Computed values

Q: What does HSE give for V_Ga–H_i in gallium(III) arsenide (lowest-energy structure taken separately for each charge)?
A: The formation energy relative to the unstrained crystal at -1.5% hydrostatic volume strain, charge -2, Fermi energy at the valence band edge is -62 meV, the formation energy relative to the unstrained crystal at +1.5% hydrostatic volume strain, charge -2, Fermi energy at the valence band edge is 46 meV, the formation energy relative to the unstrained crystal at -2% biaxial strain in the (001) plane, most stable orientation, defect charge -2, Fermi energy at the valence band edge is -284 meV, the formation energy relative to the unstrained crystal at +2% biaxial strain in the (001) plane, most stable orientation, defect charge -2, Fermi energy at the valence band edge is -231 meV, the change in defect formation energy at -1% strain under uniaxial stress along [110] for charge state -2, most favorable orientation, Fermi level at the VBM is -150 meV and the change in defect formation energy at +1% strain under uniaxial stress along [110] for charge state -2, most favorable orientation, Fermi level at the VBM is -58 meV.

Q: What does HSE give for In_Hf–H_i in baddeleyite-type hafnia (lowest-energy structure taken separately for each charge) (remark: the supercell may bias an open shell's anisotropy; not checked against measurements)?
A: The formation energy relative to the unstrained crystal at -1.5% hydrostatic volume strain, charge +1, Fermi energy at the valence band edge is 86 meV, the formation energy relative to the unstrained crystal at +1.5% hydrostatic volume strain, charge +1, Fermi energy at the valence band edge is -100 meV, the formation enthalpy change of the defect in charge state +1 with -2% equibiaxial strain in the (001) plane, Fermi energy at the valence-band edge is 134 meV, the formation enthalpy change of the defect in charge state +1 with +2% equibiaxial strain in the (001) plane, Fermi energy at the valence-band edge is -194 meV, the change in defect formation energy at -1% strain under uniaxial stress along [100], charge state +1, Fermi level at the VBM is 13 meV and the change in defect formation energy at +1% strain under uniaxial stress along [100], charge state +1, Fermi level at the VBM is -24 meV.

Task: estimate the HSE result for the point defect Rh_Ge in rutile germania (P4_2/mnm) (lowest-energy structure taken separately for each charge) (remark: the supercell may bias an open shell's anisotropy; not checked against measurements).
Answer: formation energy relative to the unstrained crystal at -1.5% hydrostatic volume strain, charge +1, Fermi energy at the valence band edge 78 meV, formation energy relative to the unstrained crystal at +1.5% hydrostatic volume strain, charge +1, Fermi energy at the valence band edge -76 meV, formation enthalpy change of the defect in charge state +1 with -2% equibiaxial strain in the (001) plane, Fermi energy at the valence-band edge 64 meV, formation enthalpy change of the defect in charge state +1 with +2% equibiaxial strain in the (001) plane, Fermi energy at the valence-band edge -68 meV, change in defect formation energy at -1% strain under uniaxial stress along [100], charge state +1, Fermi level at the VBM 1 meV and change in defect formation energy at +1% strain under uniaxial stress along [100], charge state +1, Fermi level at the VBM -16 meV

Q: What does HSE give for Li on Zn's site next to N on Se's site in zinc-blende ZnSe (F-43m) (in its lowest form at each charge) (remark: not checked against measurements)?
A: The formation energy relative to the unstrained crystal at -1.5% hydrostatic volume strain, charge -1, Fermi energy at the valence band edge is -127 meV, the formation energy relative to the unstrained crystal at +1.5% hydrostatic volume strain, charge -1, Fermi energy at the valence band edge is 105 meV, the formation energy relative to the unstrained crystal at -2% biaxial strain in the (001) plane, most stable orientation, defect charge -1, Fermi energy at the valence band edge is -217 meV, the formation energy relative to the unstrained crystal at +2% biaxial strain in the (001) plane, most stable orientation, defect charge -1, Fermi energy at the valence band edge is 10 meV, the change in defect formation energy at -1% strain under uniaxial stress along [110] for charge state -1, most favorable orientation, Fermi level at the VBM is -87 meV and the change in defect formation energy at +1% strain under uniaxial stress along [110] for charge state -1, most favorable orientation, Fermi level at the VBM is -5 meV.

Task: estimate the HSE result for As on Si's site next to Mg on Si's site in 4H-SiC (P63mc) (in its lowest form at each charge) (remark: not checked against measurements).
Answer: formation energy relative to the unstrained crystal at -1.5% hydrostatic volume strain, charge -1, Fermi energy at the valence band edge 207 meV, formation energy relative to the unstrained crystal at +1.5% hydrostatic volume strain, charge -1, Fermi energy at the valence band edge -205 meV, formation enthalpy change of the defect in charge state -1 with -2% equibiaxial strain in the (001) plane, Fermi energy at the valence-band edge 439 meV, formation enthalpy change of the defect in charge state -1 with +2% equibiaxial strain in the (001) plane, Fermi energy at the valence-band edge -621 meV, change in defect formation energy at -1% strain under uniaxial stress along [100] for charge state -1, most favorable orientation, Fermi level at the VBM 32 meV and change in defect formation energy at +1% strain under uniaxial stress along [100] for charge state -1, most favorable orientation, Fermi level at the VBM -145 meV

Q: What does HSE give for the point defect Mn_B in cubic boron arsenide (F-43m) (lowest-energy structure taken separately for each charge) (remark: not checked against measurements)?
A: The ΔE^f (q = 0, hydrostatic, ΔV/V0 = -1.5%) is 234 meV, the ΔE^f (q = 0, hydrostatic, ΔV/V0 = +1.5%) is -229 meV, the change in defect formation energy at -2% biaxial strain in the (001) plane, most favorable orientation, charge state 0 is 347 meV, the change in defect formation energy at +2% biaxial strain in the (001) plane, most favorable orientation, charge state 0 is -654 meV, the formation energy at -1% strain under [110] uniaxial stress relative to the unstrained crystal, charge state 0, energetically most favourable orientation is 35 meV and the formation energy at +1% strain under [110] uniaxial stress relative to the unstrained crystal, charge state 0, energetically most favourable orientation is -168 meV.

Q: What does HSE give for Zn on Al's site next to a vacancy of Al in alpha-Al2O3 (R-3c) (in its lowest form at each charge) (remark: the supercell may bias an open shell's anisotropy; not checked against measurements)?
A: The formation energy relative to the unstrained crystal at -1.5% hydrostatic volume strain, charge -2, Fermi energy at the valence band edge is 237 meV, the formation energy relative to the unstrained crystal at +1.5% hydrostatic volume strain, charge -2, Fermi energy at the valence band edge is -252 meV, the formation enthalpy change of the defect in charge state -2 with -2% equibiaxial strain in the (001) plane, Fermi energy at the valence-band edge is 267 meV, the formation enthalpy change of the defect in charge state -2 with +2% equibiaxial strain in the (001) plane, Fermi energy at the valence-band edge is -866 meV, the change in defect formation energy at -1% strain under uniaxial stress along [100] for charge state -2, most favorable orientation, Fermi level at the VBM is 28 meV and the change in defect formation energy at +1% strain under uniaxial stress along [100] for charge state -2, most favorable orientation, Fermi level at the VBM is -163 meV.

Task: estimate the HSE result for the point defect Os_Zn in zinc(II) oxide (lowest-energy structure taken separately for each charge) (remark: the spin is unsure; not checked against measurements).
Answer: formation energy relative to the unstrained crystal at -1.5% hydrostatic volume strain, charge +1, Fermi energy at the valence band edge 121 meV, formation enthalpy change of the defect in charge state +1 with -2% equibiaxial strain in the (001) plane, Fermi energy at the valence-band edge 357 meV, formation enthalpy change of the defect in charge state +1 with +2% equibiaxial strain in the (001) plane, Fermi energy at the valence-band edge -354 meV, change in defect formation energy at -1% strain under uniaxial stress along [100] for charge state +1, most favorable orientation, Fermi level at the VBM 45 meV and change in defect formation energy at +1% strain under uniaxial stress along [100] for charge state +1, most favorable orientation, Fermi level at the VBM -76 meV

Task: estimate the HSE result for N_O–V_O in zircon-type ZrSiO4 (lowest-energy structure taken separately for each charge) (remark: not checked against measurements).
Answer: formation energy relative to the unstrained crystal at -1.5% hydrostatic volume strain, charge -1, Fermi energy at the valence band edge -13 meV, formation energy relative to the unstrained crystal at +1.5% hydrostatic volume strain, charge -1, Fermi energy at the valence band edge -1 meV, formation enthalpy change of the defect in charge state -1 with -2% equibiaxial strain in the (001) plane, Fermi energy at the valence-band edge -15 meV, formation enthalpy change of the defect in charge state -1 with +2% equibiaxial strain in the (001) plane, Fermi energy at the valence-band edge -66 meV, change in defect formation energy at -1% strain under uniaxial stress along [100] for charge state -1, most favorable orientation, Fermi level at the VBM -9 meV and change in defect formation energy at +1% strain under uniaxial stress along [100] for charge state -1, most favorable orientation, Fermi level at the VBM -18 meV